Simulation summary

Crystal & Case & Theory & Mo-N bond length in the transition state (breaking bond) [angstrom] & Modulus of the imaginary harmonic frequency of the transition structure on a rigid slab [cm-1] & net QTAIM charge on the adsorbate in the transition state [e] & ZPE correction to the forward barrier [eV] \\
\hline
the reaction MoO2(NH2)* → MoO2* + NH2* on Mo/N-terminated β-Mo2N(001) & - & rev-vdW-DF2 & 3.06 & 145 & -1.34 & -0.05 \\
reaction Mo((CH3)3CN)2(N(CH3)2)2* → Mo((CH3)3CN)(N(CH3)2)2* + (CH3)3CN* on Mo(110) precovered with 4.6 H per nm² & slab area 1.75 × 10⁻¹⁴ cm² per cell & rev-vdW-DF2 & 3.64 & 88 & -1.61 & -0.02 \\